PBEsol predicts that trigonal YAlN2 in P3m1, no. 156 has a harmonic mean of the directional hole effective masses of 1.904 m_0.

r2SCAN predicts that trigonal ordered Ga0.625Al0.375S in P3m1, no. 156 has a harmonic mean of the directional hole effective masses of 0.650 m_0.

GLLB-SC predicts that 3C-silicon carbide in F-43m, no. 216 (under uniaxial strain of +1% in the [110] direction) has a harmonic mean of the directional hole effective masses of 0.480 m_0. In the lab, unstrained SiC (3C, F-43m) shows a hole mass of 0.45 m_e.

LDA predicts that monoclinic ScGa2AlO6 in Cm, no. 8 has a harmonic mean of the directional hole effective masses of 2.364 m_0.